Simulation summary

* CsCl-type CsBr in Pm-3m: DFT (PBE) bulk modulus B 12 GPa [experimental value: bulk modulus = 15.5 GPa (CsCl type)]
* Ga₃Al₂BN₆ in P3m1: DFT (PBEsol) bulk modulus B 213 GPa